Simulation summary

r2SCAN on HSE06 geometries run on wurtzite AlN [P63mc], As_{N}, charge +1, spin 1/2, about C3v symmetry, nucleus: Al with 4 N at 1.88 to 1.90 Å, 3.61 Å from the atom with the most spin, mean of 6 alike finished: aluminum-27 nuclear quadrupole coupling eQV_zz/h = -1.89 MHz, Voronoi spin population of the atom = -0.001 electrons
PBEsol on HSE06 geometries run on corundum (Al2O3), O_{i}–C_{Al} pair, charge +2, spin 1/2, about C1 symmetry, nucleus: Al with 6 O at 1.85 to 1.99 Å, 1.86 Å from the atom with the most spin finished: aluminum-27 nuclear quadrupole coupling eQV_zz/h = 3.09 MHz, Voronoi spin population of the atom = -0.001 electrons